DFT results

At the r2SCAN level, N_O–Ca_Zr in monoclinic ZrO2 (P21/c, no. 14) (q = +3, 3-fold coordinated O site, host O–Zr bond lengths 2.05–2.16 Å) (remark: such values missed their lab check, which had only other elements) shows an initial-state Zr 3d binding-energy shift from the perfect crystal (one atom 2.5 Å from the defect's centre) of 0.59 eV, an initial-state Zr 3d binding-energy shift from the perfect crystal (one atom 3.0 Å from the defect's centre) of 0.47 eV and an initial-state Zr 3d binding-energy shift from the perfect crystal (one atom 3.5 Å from the defect's centre) of 0.81 eV.
According to r2SCAN, a vacancy of O next to interstitial H in ZrSiO4 (I41/amd) (charge +1) (remark: such values missed their lab check, which had only other elements; the H fills the vacancy) has an initial-state Zr 3d binding-energy shift from the perfect crystal (one atom 2.3 Å from the defect's centre) of 0.53 eV and an initial-state Zr 3d binding-energy shift from the perfect crystal (one atom 2.5 Å from the defect's centre) of 0.43 eV.